Simulation summary

CdZn4S5 (space group Cmc21), neutral S vacancy
functional: r2SCAN
net magnetic moment of the vacancy supercell relative to the pristine supercell: 0.00 Bohr magnetons

SrAuO2 (strontium gold oxide) (space group C2/m), point defect He_i
functional: r2SCAN
change in total magnetization of the cell upon insertion of one He atom: 0.00 Bohr magnetons

CaGeSe2 (space group R-3m)
functional: r²SCAN+rVV10, without spin-orbit coupling, at 300 K
m*_DOS,e: 0.35 m_0
hole density-of-states effective mass: 0.46 m_0

Ag2Ga2SeS3 (space group C2), point defect Hg_Ga
functional: the study of a defect (r²SCAN, against HSE06's band edges)
defect formation energy at mid-gap under the most favorable growth conditions: 0.71 eV
formation energy of the defect on its preferred site (Fermi level at midgap, most favourable chemical potentials): 0.71 eV

Zn4Se3S (space group P-43m)
functional: r²SCAN+rVV10
net magnetization: 0.0 μ_B/atom

ZnBeSe2 (zinc beryllium selenide) (space group I-42d)
functional: r²SCAN+rVV10
elongation of the equilibrium crystal shape: 1
equilibrium crystal shape (ECS) flatness: 1.015
relative area of the most exposed facet family in the Wulff construction: 67 %
area-weighted mean surface energy from the Wulff construction: 0.62 J/m²
formation energy ΔE_f for a 5 nm crystallite: -0.777 eV/atom
equilibrium morphology sphericity: 0.90

Sc4ZrN5 (scandium zirconium nitride) (space group I4/mmm), (110) face
functional: r2SCAN
work function: 2.4 eV

LaMg3Sb3 (space group R-3)
functional: r²SCAN+rVV10
V/N: 31 Å³ per atom